First-principles data

low-density a-InGaZnO4 (ρ = 5.24 g/cm³), O atom (bonded to 2 In, 1 Ga and 1 Zn; to 2 In and 1 Ga without the defect; 3.64 Å from the defect) at an O vacancy holding two H (charge +2; as one H on metal and a hydroxyl; the missing O was bonded to 2 Ga and 2 Zn; nearest metals Ga at 1.8 Å, Ga at 1.9 Å, Zn at 2.6 Å, Zn at 3.4 Å and Zn at 3.6 Å) | HSE06 on r2SCAN geometries (remark: such values missed their lab check; a learned potential made the glass; includes a lasting rearrangement of the glass) | ¹⁷O C_Q: -3.91 MHz